Within Boltzmann equation in the hybrid HSE06, with Mg's mass set to 65.4, MgAl10O16 [R3m] (temperature: 300, grain: 20, mass of: Mg, mass: 65.4) is found to have a ⟨κl⟩ (300 K, BTE, HSE06, one element assigned a different mass) of 20.82 W/m-K, a largest eigenvalue of the κl tensor at room temperature (Peierls–Boltzmann equation, HSE06, mass of one species rescaled) of 20.91 W/m-K, a lattice thermal conductivity along the least conductive direction at room temperature (BTE, HSE06, atomic mass of one element changed) of 20.65 W/m-K, a lattice thermal conductivity anisotropy ratio κ_max/κ_min at room temperature (BTE, HSE06, one element's mass changed) of 1.01, a mean lattice thermal conductivity κl at room temperature from HSE06 Boltzmann transport, with all elements monoisotopic and one assigned a different mass of 21.25 W/m-K and a HSE06-BTE average phonon linewidth normalized by frequency at room temperature with mass substitution on one element of 0.83 %.
orthorhombic ZnAlRhO4 [Imma] (temperature: 300, mass of: Al, mass: 58.9) was studied in Boltzmann equation in the hybrid HSE06, with Al's mass set to 58.9, where its ⟨κl⟩ (300 K, BTE, HSE06, one element assigned a different mass) equals 40.29 W/m-K, its largest eigenvalue of the κl tensor at room temperature (Peierls–Boltzmann equation, HSE06, mass of one species rescaled) equals 43.33 W/m-K, its lattice thermal conductivity along the least conductive direction at room temperature (BTE, HSE06, atomic mass of one element changed) equals 36.13 W/m-K, its lattice thermal conductivity anisotropy ratio κ_max/κ_min at room temperature (BTE, HSE06, one element's mass changed) equals 1.20, its mean lattice thermal conductivity κl at room temperature from HSE06 Boltzmann transport, with all elements monoisotopic and one assigned a different mass equals 41.22 W/m-K and its HSE06-BTE average phonon linewidth normalized by frequency at room temperature with mass substitution on one element equals 0.72 %.
tetragonal Li2BaGa2O2N2 [P42/m] (temperature: 300, mass of: Li, mass: 23.0) was studied in Boltzmann equation in the hybrid HSE06, with Li's mass set to 23, where its ⟨κl⟩ (300 K, BTE, HSE06, one element assigned a different mass) equals 4.25 W/m-K, its largest eigenvalue of the κl tensor at room temperature (Peierls–Boltzmann equation, HSE06, mass of one species rescaled) equals 7.03 W/m-K, its lattice thermal conductivity along the least conductive direction at room temperature (BTE, HSE06, atomic mass of one element changed) equals 2.87 W/m-K, its lattice thermal conductivity anisotropy ratio κ_max/κ_min at room temperature (BTE, HSE06, one element's mass changed) equals 2.45, its mean lattice thermal conductivity κl at room temperature from HSE06 Boltzmann transport, with all elements monoisotopic and one assigned a different mass equals 4.36 W/m-K and its HSE06-BTE average phonon linewidth normalized by frequency at room temperature with mass substitution on one element equals 2.00 %.
rhombohedral ordered Ge0.5Si0.5 [R-3m] (temperature: 300, mass of: Si, mass: 7.0) was studied in Boltzmann equation in the hybrid HSE06, with Si's mass set to 7, where its ⟨κl⟩ (300 K, BTE, HSE06, one element assigned a different mass) equals 120.54 W/m-K, its largest eigenvalue of the κl tensor at room temperature (Peierls–Boltzmann equation, HSE06, mass of one species rescaled) equals 122.96 W/m-K, its lattice thermal conductivity along the least conductive direction at room temperature (BTE, HSE06, atomic mass of one element changed) equals 115.70 W/m-K, its lattice thermal conductivity anisotropy ratio κ_max/κ_min at room temperature (BTE, HSE06, one element's mass changed) equals 1.06, its mean lattice thermal conductivity κl at room temperature from HSE06 Boltzmann transport, with all elements monoisotopic and one assigned a different mass equals 201.85 W/m-K and its HSE06-BTE average phonon linewidth normalized by frequency at room temperature with mass substitution on one element equals 0.16 %.
Within Boltzmann equation in the hybrid HSE06, with Li's mass set to 1, γ-LiBO2 (temperature: 300, grain: 20, mass of: Li, mass: 1.0) is found to have a ⟨κl⟩ (300 K, BTE, HSE06, one element assigned a different mass) of 81.18 W/m-K, a largest eigenvalue of the κl tensor at room temperature (Peierls–Boltzmann equation, HSE06, mass of one species rescaled) of 83.93 W/m-K, a lattice thermal conductivity along the least conductive direction at room temperature (BTE, HSE06, atomic mass of one element changed) of 79.81 W/m-K, a lattice thermal conductivity anisotropy ratio κ_max/κ_min at room temperature (BTE, HSE06, one element's mass changed) of 1.05, a mean lattice thermal conductivity κl at room temperature from HSE06 Boltzmann transport, with all elements monoisotopic and one assigned a different mass of 82.62 W/m-K and a HSE06-BTE average phonon linewidth normalized by frequency at room temperature with mass substitution on one element of 0.49 %.
Within Boltzmann equation in the hybrid HSE06, with Te's mass set to 32.1, antifluorite Li2Te (temperature: 300, grain: 20, mass of: Te, mass: 32.1) is found to have a ⟨κl⟩ (300 K, BTE, HSE06, one element assigned a different mass) of 8.71 W/m-K, a largest eigenvalue of the κl tensor at room temperature (Peierls–Boltzmann equation, HSE06, mass of one species rescaled) of 8.71 W/m-K, a lattice thermal conductivity along the least conductive direction at room temperature (BTE, HSE06, atomic mass of one element changed) of 8.71 W/m-K, a lattice thermal conductivity anisotropy ratio κ_max/κ_min at room temperature (BTE, HSE06, one element's mass changed) of 1.00, a mean lattice thermal conductivity κl at room temperature from HSE06 Boltzmann transport, with all elements monoisotopic and one assigned a different mass of 8.94 W/m-K and a HSE06-BTE average phonon linewidth normalized by frequency at room temperature with mass substitution on one element of 1.81 %.
orthorhombic VO [Pmmn] (temperature: 300, mass of: V, mass: 24.3) was studied in Boltzmann equation in the hybrid HSE06, with V's mass set to 24.3 (remark: without scattering by spins), where its ⟨κl⟩ (300 K, BTE, HSE06, one element assigned a different mass) equals 94.73 W/m-K, its largest eigenvalue of the κl tensor at room temperature (Peierls–Boltzmann equation, HSE06, mass of one species rescaled) equals 116.66 W/m-K, its lattice thermal conductivity along the least conductive direction at room temperature (BTE, HSE06, atomic mass of one element changed) equals 78.53 W/m-K, its lattice thermal conductivity anisotropy ratio κ_max/κ_min at room temperature (BTE, HSE06, one element's mass changed) equals 1.49, its mean lattice thermal conductivity κl at room temperature from HSE06 Boltzmann transport, with all elements monoisotopic and one assigned a different mass equals 95.00 W/m-K and its κL along a at room temperature (HSE06 BTE, one element's mass changed) equals 116.66 W/m-K.
Within Boltzmann equation in the hybrid HSE06, with Pt's mass set to 118.7, monoclinic Pt2Ga2O7 [C2/m] (temperature: 300, mass of: Pt, mass: 118.7) is found to have a ⟨κl⟩ (300 K, BTE, HSE06, one element assigned a different mass) of 16.69 W/m-K, a largest eigenvalue of the κl tensor at room temperature (Peierls–Boltzmann equation, HSE06, mass of one species rescaled) of 35.10 W/m-K, a lattice thermal conductivity along the least conductive direction at room temperature (BTE, HSE06, atomic mass of one element changed) of 5.78 W/m-K, a lattice thermal conductivity anisotropy ratio κ_max/κ_min at room temperature (BTE, HSE06, one element's mass changed) of 6.07, a mean lattice thermal conductivity κl at room temperature from HSE06 Boltzmann transport, with all elements monoisotopic and one assigned a different mass of 16.82 W/m-K and a HSE06-BTE average phonon linewidth normalized by frequency at room temperature with mass substitution on one element of 0.99 %.